First-principles data

ML α-In$_2$Se$_3$ (tetrahedral In down)/RhTe$_2$ interface; r2SCAN+rVV10 with HSE06 band edges (remark: this method failed a lab check: a barrier's change between two contacts, against spectra); electron injection barrier: 0.975 eV; hole injection barrier: 0.563 eV
Au(111)/ZrS$_3$(001); r2SCAN+rVV10 with HSE06 band edges (remark: this method failed a lab check: a barrier's change between two metals on one substrate); electron injection barrier: 0.129 eV; hole injection barrier: 1.84 eV
Be contact to ZnTe(001); r2SCAN with HSE06 band edges (remark: this method failed a lab check: a barrier's change between two contacts on one III–V crystal; this method failed a lab check: a barrier's change between two nitrides or other such compounds on Si or Ge); electron injection barrier: 1.33 eV; hole injection barrier: 0.625 eV
Cu(110)/AlGa$_3$N$_4$(010) [wurtzite (11-20)]; r2SCAN+rVV10 with HSE06 band edges (remark: this method failed a lab check: a barrier's change between two metals on one substrate); electron injection barrier: 1.51 eV; hole injection barrier: 2.23 eV